Calculated properties

compound	symmetry	system	method	remark	result
low-cristobalite SiO2(101) carrying 4.9 single (Q³) SiOH groups per 100 Å²	-	reaction O-W(NtBu)2(NMe2)* + NH3 → O-W(NtBu)2(NH2)* + HNMe2 (co-reactant's ligand exchange; following O-H* + W(NtBu)2(NMe2)2 → O-W(NtBu)2(NMe2)* + HNMe2; the grafted W is bonded to one O of the surface), periodic cell with a 1.63 nm² cross section	transition-state theory on rev-vdW-DF2//r2SCAN+rVV10	r2SCAN+rVV10 missed its lab check on barriers; a higher saddle may lie on the way; the products lie above the transition state	lg(r/s⁻¹) per vacant site for reaction from the gas phase at 100 °C and 1 Torr -2.9; lg(r/s⁻¹) per vacant site for reaction from the gas phase at 200 °C and 1 Torr -2.1; lg(r/s⁻¹) per vacant site for reaction from the gas phase at 300 °C and 1 Torr -1.6; lg(r/s⁻¹) per vacant site for reaction from the gas phase at 400 °C and 1 Torr -1.2; log10 k for the surface reaction of the adsorbed reactant (k in s⁻¹, 100 °C) -1.0; log10 k for the surface reaction of the adsorbed reactant (k in s⁻¹, 200 °C) 1.5
monoclinic hafnium(IV) oxide	-	osmium-for-hafnium substitution, charge -3, spin 1/2, about C1 symmetry, nucleus: O with 1 Os at 2.01 Å and 3 Hf at 2.07 to 2.22 Å, 2.01 Å from the atom with the most spin	r2SCAN on HSE06 geometries	this charge is never the stable one; the sign means little, as η is near 1	¹⁷O CQ 1.73 MHz
loss of one H atom from adsorbed CH3CH2I to the Ru(0001) surface, leaving CH3CHI* and H*, at a CH3 precoverage of 5.9 per nm²	-	simulation cell of 1.02 nm² in the surface plane	harmonic transition-state theory on rev-vdW-DF2	this method missed its lab check on clean surfaces' barriers; the barrier may be too high, as the path starts above the reactants' lowest state; any barrier to entering the layer is left out	log10 of the reactive sticking coefficient at 300 °C, neglecting site blocking by the layer -4.2
4H-carborundum	-	beryllium-for-carbon substitution, 4H polytype, charge +1, spin 3/2, on the quasi-cubic site of C, about C3v symmetry, nucleus: C with 4 Si at 1.85 to 1.90 Å, 3.09 Å from the atom with the most spin, mean of 3 alike	r2SCAN on HSE06 geometries	this charge is never the stable one	atomic spin population (Voronoi partitioning) 0.066 electrons
clean Rh(111) surface after uptake of 5.4 Br atoms/nm²	-	reaction Br(g) → Br(surface), lateral cell area of 0.75 nm²	RPBE//r2SCAN+rVV10	r2SCAN+rVV10 missed its lab check; r2SCAN+rVV10's magnetism here may be an artefact	mean energy of reaction for building up this coverage from zero -2.60 eV
ordered Hf0.5Zr0.5O2	Pc, #7	aluminum–tungsten complex (Al_Zr–W_Hf), polar orthorhombic phase, Hf and Zr in alternate (001) planes, charge -1, spin 1, about C1 symmetry, nucleus: Hf with 7 O at 2.05 to 2.24 Å, 3.46 Å from the atom with the most spin	hybrid DFT (HSE06)	hardly checked against measurements for such a metal; the isotropic part lacks core polarization	A_iso(¹⁷⁷Hf) 6.93 MHz; ¹⁷⁷Hf anisotropic hyperfine parameter b (A∥ = a + 2b) 0.32 MHz
beta-gallium sesquioxide	C2/m, #12	beryllium–chlorine complex (Be_Ga–Cl_O), charge state +2, 4-fold coordinated Ga site and 3-fold coordinated O site, C1 symmetry	PBEsol at r2SCAN's lattice	the ground state's spin is unsure	interatomic distance d_Be–O from the defect Be, averaged over 3 adjacent O atoms 1.597 Å; Cl–O bond length at the defect 1.688 Å
β-Si3N4(0001) (NH2: 6.0 nm⁻², NH: 6.0 nm⁻²)	-	band of the bend of NH bonded to two Si (2 modes per cell) at the reacting site before the step Ru(dmbd)(CO)3 → Ru(dmbd)(CO)2* + CO (dmbd = 2,3-dimethylbutadiene), lateral cell size 1.5 nm²	DFT (PBEsol)	not checked against measurements; rough, from few k-points	in-plane IR intensity per cell (x + y) 430 km/mol
a-Al2O3-coated a-InGaZn4O7	-	In atom (bonded to 6 O at 2.15 to 2.41 Å; bonded to the added O; 0.6 Å into the amorphous InGaZn4O7 from the interface) at interstitial O (charge 0; 2.5 Å into the amorphous InGaZn4O7 from the interface) in a stack	PBEsol ΔSCF on HSE06 geometries	atoms' shifts narrowly missed their lab check; one small model of the interface; includes a wider rearrangement of the stack; atoms move off their sites	indium 3d binding energy minus its average over the interior of the amorphous InGaZn4O7 lacking the defect 0.28 eV; initial-state In 3d CLS vs. the mean line of the defect-free a-InGaZn4O7 interior 0.17 eV; screening contribution to the In 3d binding-energy shift with respect to the average inside the a-InGaZn4O7 without the defect 0.11 eV
hydroxylated α-Al2O3(1-102) (4.1 terminal OH/nm², 4.1 bridging OH/nm²)	-	C atom (bonded to 3 H and C) of intact adsorbed acetic acid, adsorption density 0.82 nm⁻²	PBEsol ΔSCF on r2SCAN+rVV10 geometries	not checked against measurements; a bond of the surface opens	C 1s binding energy shift relative to C bonded to 3 H and C in gas-phase AcOH -1.60 eV
SiH3SiH2(ads) on Ir(111) at a preadsorbed hfac coverage of 1.9 nm⁻²	-	1.61 nm² cell, hfac: hexafluoroacetylacetonate	rev-vdW-DF2	this method missed its lab check on clean surfaces; an adsorbed state may be short-lived; only a state on top of the layer, and a chemisorbed one may have been missed	formation energy with SiH4(g) and H2(g) as reference states 1.45 eV
zircon-type ZrSiO4	-	nitrogen-for-oxygen substitution, charge +2, spin 1/2, about C1 symmetry, nucleus: O with 1 Si at 1.60 Å and 2 Zr at 2.15 to 2.35 Å, 2.5 Å from the atom with the most spin	hybrid DFT (HSE06)	a lower, rearranged state exists	¹⁷O A_iso -5.88 MHz; ¹⁷O anisotropic HFCC A_aniso (A∥ = A_iso + 2A_aniso) -8.28 MHz; ¹⁷O CQ -2.95 MHz; nuclear quadrupole coupling asymmetry η 0.73; atomic spin population (Voronoi partitioning) 0.046 electrons; local s-channel spin population (PAW-sphere projection) 0.001 electrons